First-principles data

Q: What does DFT (r2SCAN) give for the (100) surface of Ni4GeSi3 (P2_1/m, monoclinic) (terminated by half a plane of GeSi, with 2 Si beneath)?
A: The work function is 4.8 eV.

Q: What does DFT (r2SCAN) give for the (10-1) surface of CaSeO3 (P2_1/c, monoclinic) (O-terminated, with O and CaO beneath)?
A: The filled surface states above valence top is 0.43 eV and the tensile surface stress averaged over directions is 0.5 N/m.

Task: estimate the DFT (r2SCAN) result for the (100) surface of B2 MnNi (Mn-terminated, with Ni beneath).
Answer: work function 3.4 eV

Task: estimate the hybrid DFT (HSE06) result for an indium-on-lithium antisite (In_Li) in LiInMo3O8 (P3m1, trigonal) (remark: further charges may be stable).
Answer: transition level above valence band (+2/+1) 1.86 eV and transition level below conduction band (+2/+1) 0.82 eV